At the harmonic transition-state theory on r²SCAN+rVV10//rev-vdW-DF2 level, the dissociation of adsorbed CNH into adsorbed CN and H on the Al/Ir-terminated IrAl(110) surface (remark: the same calculation in rev-vdW-DF2 missed its lab check on barriers) shows a log10 of the forward rate constant in s⁻¹ at 200 °C of 3.0, a log10 of the forward rate constant in s⁻¹ at 300 °C of 4.6, a log10 of the forward rate constant in s⁻¹ at 400 °C of 5.7 and a log₁₀(k_−1/s⁻¹), reverse step, per site with θ = 1 for each reacting adsorbate, T = 300 °C of 4.2.
At the harmonic transition-state theory on r²SCAN+rVV10//rev-vdW-DF2 level, the reaction CH2CHC* → CHCHC* + H* on Ru(10-15) (remark: the same calculation in rev-vdW-DF2 missed its lab check on barriers) shows a log10 of the forward rate constant in s⁻¹ at 200 °C of 10.4, a log10 of the forward rate constant in s⁻¹ at 300 °C of 10.9, a log10 of the forward rate constant in s⁻¹ at 400 °C of 11.2 and a log₁₀(k_−1/s⁻¹), reverse step, per site with θ = 1 for each reacting adsorbate, T = 300 °C of 7.2.
At the harmonic transition-state theory on rev-vdW-DF2 level, the step SiF* + H* → HF* + Si* on the (110) facet of W (remark: this method missed its lab check on barriers; a lower path, on which other bonds change too, may exist) shows a log10 of the forward rate constant in site⁻¹ s⁻¹ at 200 °C and unit coverages of -13.1, a log10 of the forward rate constant in site⁻¹ s⁻¹ at 300 °C and unit coverages of -8.4, a log10 of the forward rate constant in site⁻¹ s⁻¹ at 400 °C and unit coverages of -5.1 and a log₁₀(k_−1/s⁻¹), reverse step, per site with θ = 1 for each reacting adsorbate, T = 300 °C of 7.5.
According to harmonic transition-state theory on optB88-vdW//rev-vdW-DF2, the surface reaction CH3CH* → CH3C* + H* on the Ni-terminated δ-Ni2Si(100) surface (axes b < a < c) (remark: the same calculation in rev-vdW-DF2 missed its lab check on barriers) has a log10 of the forward rate constant in s⁻¹ at 200 °C of 5.4, a log10 of the forward rate constant in s⁻¹ at 300 °C of 6.8, a log10 of the forward rate constant in s⁻¹ at 400 °C of 7.8 and a log₁₀(k_−1/s⁻¹), reverse step, per site with θ = 1 for each reacting adsorbate, T = 300 °C of 9.4.